First-principles data

Task: estimate the PBEsol+DMFT at 600 K with no U on the anions, paramagnetic result for hexagonal CuFeO2 (double counting: following, bands: pbesol, kelvin: 600).
Answer: paramagnet's gap by DMFT 1.8 eV, paramagnet's largest lasting local moment along one axis by DMFT 4.64 μB and largest instantaneous local moment along one axis by DMFT 4.67 μB
As measured, CuFeO2 (R-3m) has a band gap of 1.5 eV (p-type).